Computed values

| Crystal | Space group | Case | Functional | Remark | Result | lab value |
|---|---|---|---|---|---|---|
| RuAl | Pm-3m | Ge on Al's site at the antiphase boundary on (112), with a shift of 1/2[11-1], after sliding sideways from the ideal structure | RPBE on r²SCAN geometries | not checked against measurements | ΔE_seg (site adjacent to the fault plane, nearest position, negative = segregation favored) 0.067 eV | - |
| L12 Ir3Zr | Pm-3m | orientation-averaged, single crystal, diffuse surface scattering (p = 0) | PBEsol + a Boltzmann size-effect model | not checked against measurements; its bulk resistivity comes from a calculation that missed its lab check | square-wire resistivity at 295 K and 5 nm linewidth 26.1 micro-ohm cm; square-wire resistivity at 295 K and 10 nm linewidth 18.0 micro-ohm cm; square-wire resistivity at 295 K and 20 nm linewidth 13.9 micro-ohm cm; square-wire resistivity at 295 K and 50 nm linewidth 11.4 micro-ohm cm | - |
| ZnInGaO4 | R3m | interstitial Li, ordered model, charge +1, no free-carrier scattering, averaged over directions | HSE06 (partly with r²SCAN force constants) + T-matrix and Boltzmann transport | the same calculation in r2SCAN missed its lab check on dopants that give free carriers; the defect's scattering is probably a little low; the real, disordered material conducts heat much less well | lattice thermal conductivity at 300 K for a defect concentration of 1 × 10¹⁷ cm⁻³ 25.4 W m-1 K-1; lattice thermal conductivity (LTC) with 1 × 10^18 defects/cm^3 at T = 300 K 25.4 W m-1 K-1; phonon thermal conductivity at 300 K and a defect density of 1 × 10¹⁹ cm⁻³ 25.0 W m-1 K-1; 300 K lattice thermal conductivity at a defect density of 1E20 cm-3 22.3 W m-1 K-1; lattice thermal conductivity κL (300 K, 1e21 defects/cm³) 15.0 W m-1 K-1 | - |
| atomic zinc overlayer on the cobalt (0001) surface | - | periodic surface cell of 0.85 square nanometres | r²SCAN+rVV10//rev-vdW-DF2 | not checked against measurements | ΔE_ads per adsorbate (mean, 1.2 nm^-2, negative = exothermic) -1.75 eV | - |
| SiCl4 adsorbate on a clean GaN(10-10) substrate | - | adsorbed without dissociation, 1.01/nm² | RPA@PBEsol//r²SCAN+rVV10 | not checked against measurements; at best metastable, as a reacted form is lower in r2SCAN+rVV10 | binding energy to the surface (negative if bound) -0.45 eV | - |
| cubic yttria | Ia-3 | point defect Zr_Y, most stable geometry for each charge state | HSE | not checked against measurements | relaxation volume for q = +1, EF at the VBM -7.3 Å^3; relaxation volume in charge state +1 with the Fermi level at the conduction band minimum -2.7 Å^3; biaxial strain coefficient of the defect formation energy ((001) plane, tensile positive), lowest value over all orientations, charge state +1, Fermi energy at the valence-band edge 66 meV/%; biaxial strain coefficient of the defect formation energy ((001) plane, tensile positive), highest value over all orientations, charge state +1, Fermi energy at the valence-band edge 72 meV/%; dE_f/dε for uniaxial stress ∥ [110] (ε > 0 in tension, q = +1, EF = E_VBM, min. over orientations) 13 meV/%; max. dE_f/dε over orientations (uniaxial stress ∥ [110], tensile ε > 0, q = +1, EF = E_VBM) 40 meV/% | - |
| the aqueous conversion of [SbCl3(OH)]⁻ (seesaw, singlet) to [SbCl3(OH)(H2O)]⁻ (square pyramidal, singlet) | - | balanced by liquid water | ωB97M-V/SMD//B3LYP-D4 with no outer waters | not checked against measurements | ΔG⦵ at 25 °C 10.9 kJ mol⁻¹ | - |
| amorphous Si36N22C28H54 (SiCN:H, [H] = 39 at.%) | - | reaction Si-CH3 + H2S → Si-SH + CH4 of one molecule with one Si-CH3 bond, at one 1.87 Å bond picked as typical, with the attacked Si bonded to 1 H and 3 C, and the leaving C to 3 H and 1 Si at angles of 105°, 113° and 114° to the bond, at the transition state | r²SCAN+rVV10 | the glass is a bond-switching model; the highest of 2 saddles | net Bader charge of the silicon atom under attack 2.59 e; q_Bader(leaving C) -0.29 e; net atomic charge of the molecule's S from Bader analysis -0.60 e; Bader effective charge of the H atom that undergoes transfer 0.17 e | - |
| pristine W(110) | - | isopropoxodimethylaluminium adsorbed on a full inhibitor layer of aniline (bound by aniline → C6H6N* + ½ H2; 2.0 per nm²), less one molecule per cell,, 1.48 nm² periodic slab model | r²SCAN+rVV10 | not checked against measurements | E_ads of the molecule (negative = bound) -2.71 eV | - |
| amorphous In-Ga-Zn oxide (In:Ga:Zn = 1:3:2) | - | O atom (bonded to 1 Ga and 3 Zn; to 1 In, 1 Ga and 2 Zn without the defect; 2.20 Å from the defect) at an O vacancy (charge +2; the missing O was bonded to 1 In, 1 Ga and 1 Zn; nearest metals Zn at 1.7 Å, Ga at 2.0 Å, In at 2.3 Å, Ga at 2.6 Å and Ga at 2.8 Å) | HSE06 on r²SCAN geometries | such values missed their lab check; a learned potential made the glass | ¹⁷O QCC (C_Q) 3.07 MHz | - |
| 3C-silicon carbide | F-43m | point defect Er_Si | DD-RSH-CAM | this method missed its lab check; 4f levels left out | (0/+) donor level above the valence band 0.51 eV; (0/+) donor level below the conduction band 1.93 eV; (-/0) acceptor level above the valence band 1.08 eV; (-/0) acceptor level below the conduction band 1.37 eV | SiC (4H, P63mc): defect level above the valence band 0.75 eV (for Er, donor, DLTS) |
| gaseous MoCp2H2⁻ | - | doublet, anion of: bis(cyclopentadienyl)dihydridomolybdenum | ωB97X-D3(BJ) | the ion is at best metastable | ZPE correction 4.926 eV | - |